formula & space group & functional & volume [Å³ per atom] \\
\hline
Cd1 O9 Sr3 Zn5 & Cc, #9 & DFT (PBEsol) & 14.5 \\